Calculated properties

compound	space group	case	functional	remark	result
gaseous AcOnBu	-	name: butyl acetate	B2GP-PLYP-D3(BJ)//ωB97X-D3(BJ)	not checked against measurements	adiabatic ionization energy (rearranged cation) 8.92 eV
hafnium(IV) oxide (HfO₂)	#29	vacancy–Si defect pair (V_O–Si_Hf), in its lowest form at each charge	r²SCAN	not checked against measurements	P_min (q = 0), lowest principal value of the elastic dipole tensor P_ij (P > 0 for expansion) -5.5 eV; intermediate eigenvalue of the elastic dipole tensor in charge state 0 (positive for lattice expansion) 2.9 eV; largest principal value of the elastic dipole tensor in charge state 0 (positive for lattice expansion) 4.6 eV
N at a subsurface interstitial site of Pt(111)	-	2.1 N atoms/nm², most stable site up to 2.15 Å deep	RPBE on rescaled rev-vdW-DF2 geometries	the same calculation in rev-vdW-DF2 missed its lab check on pure metals	energy of absorption per N atom from NH₃ gas with release of 3/2 H₂ gas (negative if exothermic) 2.04 eV; energy relative to adsorbed N 0.72 eV
disilicon dinitride oxide (Si₂N₂O)	#36	Cu substitutional on Si (Cu_Si), charge -1, spin 1, about C1 symmetry, nucleus: Si with 1 O at 1.63 Å and 3 N at 1.69 to 1.74 Å, 3.14 Å from the atom with the most spin	PBEsol on HSE06 geometries	the isotropic part lacks core polarization	²⁹Si isotropic hyperfine coupling constant 5.67 MHz; ²⁹Si anisotropic HFCC A_aniso (A∥ = A_iso + 2A_aniso) -0.60 MHz
an isolated pair of neutral Mg atoms	-	lowest electronic state found, relative to the separate atoms	scalar-relativistic PBE0	not checked against measurements	interatomic potential at 0.1 Å 10771.2 eV; interatomic potential at 0.125 Å 7566.6 eV; interatomic potential at 0.15 Å 5595.9 eV; interatomic potential at 0.2 Å 3345.4 eV; interatomic potential at 0.25 Å 2124.8 eV; interatomic potential at 0.3 Å 1407.8 eV
quartz (silicon(IV) oxide)	#154	H–F defect pair (Hᵢ–Fᵢ), in its lowest form at each charge	HSE06	not checked against measurements	P_min (q = 0), lowest principal value of the elastic dipole tensor P_ij (P > 0 for expansion) 1.4 eV; intermediate eigenvalue of the elastic dipole tensor in charge state 0 (positive for lattice expansion) 7.7 eV; largest principal value of the elastic dipole tensor in charge state 0 (positive for lattice expansion) 9.6 eV
decomposition of adsorbed Ti(CH₃CH(CH₂)CH₃)Br₃ to adsorbed TiBr₃ and CH₃CH(CH₂)CH₃ on the aluminum-terminated (110) surface of γ-TiAl	-	-	r2SCAN+rVV10//rev-vdW-DF2	this method puts whole depositions too far uphill; the energy of spin polarization is rev-vdW-DF2's; the slab's lower magnetic state isn't used	reaction energy relative to isolated adsorbed species, without coadsorbate interactions 0.31 eV
CuCl adsorbate on the aluminum-terminated (001) face of θ-CuAl₂	-	-	RPBE//rev-vdW-DF2	the same calculation in rev-vdW-DF2 missed its lab check on binding energies; some starts fell apart, so it may be short-lived	harmonic Gibbs free energy of adsorption at 10 Pa and 200 °C -1.53 eV; harmonic Gibbs free energy of adsorption at 10 Pa and 300 °C -1.29 eV; harmonic Gibbs free energy of adsorption at 10 Pa and 400 °C -1.05 eV
gas-phase addition pathway from MoOCl₃ + HCl to Mo(OH)Cl₄	-	-	ωB97M-V//ωB97X-D3(BJ)	-	Eckart tunnelling factor κ at 100 °C for the highest TS 3.2; Eckart tunnelling factor κ at 200 °C for the highest TS 2; Eckart tunnelling factor κ at 300 °C for the highest TS 1.6; Eckart tunnelling factor κ at 400 °C for the highest TS 1.4
Cs + Lu system (two neutral atoms in free space)	-	lowest electronic state found, relative to the separate atoms	scalar-relativistic MP2	not checked against measurements; less sure, as one determinant describes the pair poorly	interatomic potential at 2.2 Å 4.606 eV
aqueous conversion of [Cu(C2H3O2)2(H2O)3] (square pyramidal, doublet, ligand bound by 2 carboxyl O) to [Cu(C2H3O2)2(H2O)2] (square pyramidal, doublet, ligand bound by 3 carboxyl O)	-	balanced by liquid water; ligand, in any protonation state: acetate	LC-ωPBE-D3(BJ)/SMD//B3LYP-D4 with no outer waters	not checked against measurements	standard Gibbs energy change (ΔG°, 25 °C) -5.0 kJ/mol
polar orthorhombic (Pca21) Hf₀.₅Zr₀.₅O₂ with Y on 6.25% of the cation sites and compensating vacancies on 1.56% of the O sites	-	(001) film at +2% biaxial strain, one quasi-random Hf15Zr15Y2O63 cell, uniform polarization reversal with oxygen crossing the cation planes, through Pbcm	HSE06 on r2SCAN+rVV10 geometries	not checked against measurements	energy barrier to polarisation reversal, ΔE_b 188.9 meV per formula unit
Pd(110) + 2.3 Cl/nm² (adsorbed on the bare surface)	-	reaction Cl(g) → Cl(surface), 0.86 nm² cell	r2SCAN+rVV10	this method missed its lab check; its electronic state is in doubt; r2SCAN+rVV10's magnetism here may be an artefact	mean reaction energy between zero coverage and this coverage -3.50 eV
SiHCl₃/anatase-TiO₂(101), clean surface	-	coverage 0.86 per nm², intact	rev-vdW-DF2//r2SCAN+rVV10	not checked against measurements; at best metastable, as a reacted form is lower in r2SCAN+rVV10	adsorption energy E_ads (negative = exothermic) -0.57 eV
aqueous conversion of [Zr(C10H12N2O8)(H2O)2] (dodecahedral, singlet, ligand bound by 2 amine N and 4 carboxyl O) to [Zr(C10H12N2O8)(H2O)] (pentagonal bipyramidal, singlet, ligand bound by 2 amine N and 4 carboxyl O)	-	balanced by liquid water; ligand, in any protonation state: ethylenediaminetetraacetate	r2SCAN-D4/SMD//B3LYP-D4 with no outer waters	not checked against measurements	standard Gibbs energy change (ΔG°, 25 °C) 15.0 kJ/mol
low-density a-InGaZnO₄ (ρ = 4.75 g/cm³)	-	In atom (neighbours O at 2.13, 2.15, 2.24 and 2.26 Å; H at 1.86 Å; nearest metal Zn at 3.11 Å; 1.86 Å from the defect) at interstitial H (charge -1; as H on metal; nearest metals In at 1.9 Å, Zn at 1.9 Å, In at 2.3 Å, Ga at 3.1 Å and In at 3.3 Å)	HSE06 on r2SCAN geometries	such values missed their lab check, which had only other elements; a learned potential made the glass; usually not the lowest form at this charge; includes a lasting rearrangement of the glass; the sign means little, as η is near 1	¹¹⁵In nuclear quadrupole coupling constant (C_Q) 222 MHz; quadrupolar asymmetry 0.92
Cu₂O(100) surface bearing 5.6 bridging OH groups per nm², representing the native oxide of copper	-	reaction CoCp(CO)2 → C7H4CoO2* + H* (by C-H scission; CoCp(CO)2 = dicarbonyl(cyclopentadienyl)cobalt), 1.43 nm² cell	r2SCAN+rVV10	not checked against measurements	reaction energy from the separated reactants to the adsorbed products, with the surface annealed -0.99 eV
a-Si₃N₄ with 4.3 NH₂/nm² and 4.3 NH/nm²	-	reaction [C2H3O2]* + Hf(OtBu)4 → OtBu* + [C2H3O2]Hf(OtBu)3 (Hf(OtBu)4 = tetrakis(tert-butoxo)hafnium) at a full inhibitor layer of acetic acid (bound by AcOH + NH2* → C2H3O2* + NH3; 4.3 per nm²), less one molecule per cell,, 1.16 nm² cell	optB88-vdW//r2SCAN+rVV10	not checked against measurements; its edge-sharing tetrahedra may be unusually reactive; one patch of a glass that a learned potential made; the slab has a lower form	adsorbed-product state energy with respect to the isolated reactants -1.24 eV; reaction energy including product desorption, relative to the separated reactants -0.47 eV
bond scission in a free W(CO)₂(PH₃) molecule to form W(CO)₂ and PH₃	-	-	CCSD(T)//ωB97X-D3(BJ)	not checked against measurements; some of this molecule's thresholds have a large triples correction	bond dissociation energy (BDE) at 0 K 2.08 eV
reactant complex of the gas-phase reaction Ru(dmbd)(CO)2 + Si(OH)(NH2)3 → RuH(OSi(NH2)3)(dmbd)(CO)2	-	singlet; second reactant: a molecular model of a silanol on nitride; surface modeled: silicon nitride; dmbd: 2,3-dimethylbutadiene	ωB97X-D3(BJ)	-	H-O internuclear distance for the bond broken in going from reactants to products 0.97 Å; Mayer bond index of the H-O bond that the reaction cleaves 0.89; Ru-H bond distance (bond that forms during the reaction) 2.89 Å; Mayer bond order of the Ru–H bond formed in the reaction 0.00; Ru-O bond distance (bond that forms during the reaction) 3.51 Å; Mayer bond order of the Ru–O bond formed in the reaction 0.00
Nb	Im-3m	free-standing 1.52 nm diameter [100] nanowire, 33 atoms per repeat	PBEsol on rescaled r2SCAN geometries	functionals differ widely on its moments; its moments gain little, and may vanish with more k-points	electronic density of states at the Fermi energy, N(E_F) 1.40 states/(eV atom)
unimolecular decomposition MoFCl₄⁻ → Cl⁻ + MoFCl₃ in vacuum	-	-	ωB97M-V//ωB97X-D3(BJ)	not checked against measurements	reaction energy for dissociation at 0 K 2.58 eV
otherwise H-covered 4H-SiC(000-1)	-	reaction PH2* → PH* + H* (decomposition of an adsorbed fragment; the group's H moves to a surface C atom that is two bonds from its site) at two neighbouring top atoms (C-PH2 and bare C), 0.98 nm² cell	r2SCAN+rVV10	this method missed its lab check on barriers	forward reaction barrier, E_a,fwd 0.51 eV; reverse barrier 1.46 eV
interstitial oxygen in amorphous indium gallium oxide (In:Ga = 3:1)	-	at a site where it rests at charge 0 as a peroxide ion, with O bonded to In at 2.20 Å, In at 2.24 Å, and O bonded to Ga at 1.89 Å, In at 2.14 Å, Fermi level at the conduction band minimum, against ½O2	r²SCAN	a learned potential made the glass; not checked against measurements, and a related check on crystals missed; one site in one model	E_f (q = 0) 0.61 eV; E_f (q = -2) -0.23 eV